First-principles data

* supported Fe_4 cluster on a single layer of MoTe2, energetically preferred flat adsorption geometry: r²SCAN+rVV10 (remark: the flat form isn't level) minimum Fe–Fe distance within the cluster 2.23 Å, distance to the nearest surface Te atom 2.50 Å, total Bader charge of the cluster 0.74 e, cluster net spin magnetic moment from Hirshfeld analysis 12.0 μ_B, E_adh (vs. isolated cluster at its as-adsorbed geometry, positive if bound) 3.24 eV
* cluster of 6 Fe atoms on the clean rutile TiO2(110) surface, energetically preferred flat adsorption geometry: r²SCAN+rVV10 (remark: depends on the slab's thickness; the flat form isn't level) minimum Fe–Fe distance within the cluster 2.27 Å, distance to the nearest surface O atom 1.84 Å, total Bader charge of the cluster 2.30 e, cluster net spin magnetic moment from Hirshfeld analysis 18.3 μ_B, E_adh (vs. isolated cluster at its as-adsorbed geometry, positive if bound) 8.80 eV